r2SCAN meta-GGA predicts that cubic Nb6GaCo [Pm-3, No. 200] has a crystal density of 8.541 g/cm³, a mean nearest-neighbor separation of 2.581 Å, a lattice parameter along the a axis of 5.109 Å and a mean Ga-site bond distance (CN = 12) of 2.871 Å.